Nb3TaTiHfO8N4 [P21], (31-1)-oriented surface by r2SCAN meta-GGA → surface formation energy 1.3 J/m^2
Na5K2F [P-3m1] by r2SCAN meta-GGA → average volume per atom 36 Å³ per atom
MgBiSbO6 [P42nm], carriers: electrons by PBEsol, with HSE06's band energies → acoustic phonon contribution to electron resistivity (to the nearest 5%) 0.00 %, DOS effective mass m*_d of electrons with HSE06 band energies 0.27 m_e
Ti2ZnCdLa2O9 [P21/c] by HSE06, of the electrons alone, at long wavelengths → optical refractive index 2.214, Δn 0.021
Nb6CsS8 [P-6] by DFT (PBEsol) → average volume per atom 18 Å³ per atom
VRhGe [F-43m] by HSE06 hybrid DFT → N_v*K* (electrons, HSE06) 3.4, m_e* (HSE06, lightest direction) 0.49 m_e, m_e* (HSE06, heaviest direction) 0.49 m_e, minimum same-k energy spacing from the lowest conduction band to the next near the conduction band minimum in HSE06 0.38 eV, assured n-type complexity factor calculated with the HSE06 hybrid functional 3.4, assured electron density-of-states effective mass (HSE06) 1.10 m_e
Sn2NaRbSb2 [P3m1], temperature: 300 by Boltzmann equation in r²SCAN+rVV10 → average lattice thermal conductivity at 300 K from the Boltzmann transport equation with r2SCAN 1.22 W m⁻¹ K⁻¹, 300 K lattice thermal conductivity (LTC) in the lowest-κ direction from r2SCAN Boltzmann transport calculations 0.75 W m⁻¹ K⁻¹, κ_ph anisotropy ratio (max/min, 300 K, r2SCAN-BTE) 1.95, average frequency-normalised phonon linewidth at 300 K (Boltzmann transport, r2SCAN) 3.65 %, relative coherence contribution to the lattice thermal conductivity at 300 K (BTE, r2SCAN) 6.48 %
Hf2SnB [P63/mmc] by r2SCAN meta-GGA → heat of formation -0.6 eV/atom
IrLaCa2Sr [C2/m] by r2SCAN meta-GGA → total magnetic moment per atom 0.0 μ_B/atom
IrSbS3 [Pnma], temperature: 600, bands: hse06, carriers: electrons, doping: 19 by AMSET without the carriers' screening of phonons (r²SCAN's bands fitted to HSE06's, with spin-orbit coupling) → n-type Seebeck coefficient S (10¹⁹ cm⁻³, 600 K, AMSET) -434 μV K⁻¹, peak n-type thermoelectric power factor S²σ at 600 K from AMSET 13.6 μW/(cm K²), AMSET-calculated best-axis power factor (PF) at 600 K, maximized over electron concentration 20.3 μW/(cm K²), ratio of the maximum n-type power factor along the best axis to the worst-axis power factor at the same carrier concentration (AMSET, 600 K) 6.5, zT_max (n-type, 600 K, assumed κ_lat) 0.59
CrBe2CuO4 [P-3m1] by r²SCAN+U → B_0 191 GPa
Nb4VO5 [P4/mmm] by DFT (PBEsol) → average volume per atom 12 Å³ per atom
Al3Zr2Hf2C6 [P63/mmc] by r2SCAN meta-GGA → heat of formation -0.8 eV/atom
CaNbO3 [Pnma] by r2SCAN meta-GGA → spin polarization of the current (negative for minority spin) 0.00 %, smallest unscreened plasma frequency for any polarisation direction 3.88 eV, max. eigenvalue of the ω_p tensor 4.23 eV, ρλ 14.9 10⁻¹⁶ Ω m², ρλ along the best axis 13.6 10⁻¹⁶ Ω m², ρ_0λ along the worst transport axis 15.7 10⁻¹⁶ Ω m²
ZnMgSb4 [P41] by r2SCAN meta-GGA → shear modulus G 18 GPa, Young's modulus E 47 GPa
SnIn7AuPt3 [R3m] by r²SCAN+rVV10 → average volume per atom 22 Å³ per atom
Zr3Hf3N8 [Pmmn] by HSE06 hybrid DFT → heat of formation -1.7 eV/atom
Ti2CoCaO6 [R3] by r²SCAN+U (remark: without LO-TO splitting) → top zone-centre optical mode 802 cm^-1
ZnAlON [Pca21] by HSE06 hybrid DFT → HSE06 BTE lattice thermal conductivity κ_L in the best-conducting direction at 300 K 32.31 W m⁻¹ K⁻¹
Ta2Zr [P-3m1] by r²SCAN+D4 → heat of formation 0.1 eV/atom
cubic mercuric fluoride by r2SCAN meta-GGA → density 9.28 g/cm^3, energy above the convex hull of competing phases -220 meV/atom, cohesive energy E_c 2.35 eV/atom [measured: cohesive energy 2.25 eV per atom (heats of formation)]
Zn3Sn2P4Te [F222], (150) surface by r²SCAN+rVV10 → surface formation energy 0.8 J/m^2
W18TiO38 [C2/m] by r²SCAN+U → density 9.99 g/cm^3, N(E_F) 0.03 per eV per atom
Sr5Ge2N6 [C2/c] by HSE06 hybrid DFT → theoretical band-gap energy 2.5 eV
LiCaO [P4/mmm] by r2SCAN meta-GGA (remark: the magnetic order is undecided) → total magnetic moment per atom 0.3 μ_B/atom
Sn3CuBiSe5 [P3m1] by r2SCAN meta-GGA → average volume per atom 26 Å³ per atom
Mg2MnTi3O8 [P213] by r2SCAN meta-GGA → density 4.06 g/cm^3, energy above the convex hull of competing phases 35 meV/atom, cohesive energy E_c 6.10 eV/atom
Ti4NbN4 [I4/m] by DFT (PBEsol) → average volume per atom 10 Å³ per atom
BeKP [Pnma] by r²SCAN+rVV10 → density 1.97 g/cm^3, energy above the convex hull of competing phases -97 meV/atom, cohesive energy E_c 3.38 eV/atom
GaIn4N5 [P42/mnm], (100)-oriented surface by r²SCAN+rVV10 → surface formation energy 1.2 J/m^2
Be8EuAs2P4 [Immm], (107)-oriented surface by r²SCAN+rVV10 → surface formation energy 0.7 J/m^2
half-Heusler LiMgSb [F-43m], (211) surface by r²SCAN+rVV10 → surface formation energy 0.8 J/m^2